Calculated properties

* Ti substituting for Zr in a TiN(001)/monoclinic ZrO<sub>2</sub>(010)/TiN(001) stack carrying 5.5 extra O atoms per nm², in monoclinic ZrO<sub>2</sub>, 3.1 Å from the outermost electrode layer at interface 1, site with 7 O nearest neighbours, areal density 9.2×10¹³ cm⁻²: r2SCAN (remark: one site in one model; not checked against measurements) formation energy at the electrode's Fermi level (against hcp Ti and hcp Zr) 1.31 eV
* interstitial oxygen in an amorphous HfO<sub>2</sub> stack between TiN(001) electrodes, 1.7 Å from the outermost atomic plane of the electrode at interface 1, 8.6×10¹³ cm⁻²: HSE06 (remark: one site in one model; the defect moves or rebonds away from this site; includes a wider rearrangement of the stack; not checked against measurements) formation energy at the metal gate Fermi level, chemical potential from O<sub>2</sub> molecules -3.99 eV
* interstitial H in a stack of orthorhombic Hf0.5Zr0.5O2 between TiN(111) electrodes, 1.8 Å from the outermost atomic plane of the electrode at interface 2, 6.3×10¹³ cm⁻²: r2SCAN (remark: one site in one model; not checked against measurements) formation energy at the metal gate Fermi level, chemical potential from H<sub>2</sub> molecules -0.73 eV
* O on N's site in a stack of amorphous HfO2 between TaN(001) electrodes with 4.8 more O per nm², 0.9 Å from the electrode's outer plane at interface 1, at a site bonded to 1 Hf + 5 Ta, 8.0×10¹³ per cm²: HSE06 (remark: one site in one model; not checked against measurements) formation energy at the Fermi energy of the electrode, using O<sub>2</sub> and N<sub>2</sub> molecules as chemical potential references -1.58 eV